When rhombohedral Al4NPAs2 (#160) is calculated with LAK (remark: doubtful: it includes the strain energy of another functional's geometry), the ΔHf is -0.54 eV per atom.

When Al3N2Sb (P3m1) is calculated with vdW-DF-cx, the ΔHf is -0.91 eV per atom.

When rhombohedral ScInN2 (#166) is calculated with PBEsol, the ΔHf is -1.18 eV per atom.

We ran PET-OMat-S (machine-learned potential) on tetragonal YInAlN3 (#107) and found that its ΔHf is -0.72 eV per atom.

We ran PBEsol on monoclinic TiTaNbN3 (#12) and found that its ΔHf is -1.42 eV per atom.

We ran r2SCAN on cubic CoAgAl (#216) (remark: not the ground state) and found that its ΔHf is 0.52 eV per atom.

We ran AM05 on Nb3W3Co6Ni (Cm) (remark: doubtful: it includes the strain energy of another functional's geometry) and found that its ΔHf is -0.18 eV per atom.

We ran LDA on cubic tin ditelluride (SnTe2) (#227) and found that its ΔHf is -0.09 eV per atom.

When MgZnGeSe4 (C2/m) is calculated with SevenNet-0 (machine-learned potential), the ΔHf is -0.49 eV per atom.

We ran PBEsol on cubic Sn4Ge3C (#215) and found that its ΔHf is 0.35 eV per atom.

When Cs2CuGaCl6 (Fm-3m) is calculated with SevenNet-0 (machine-learned potential), the ΔHf is -1.38 eV per atom.

We ran PET-OMAD-S (machine-learned potential) on Nb6AlAs (Pm-3) and found that its ΔHf is -0.29 eV per atom.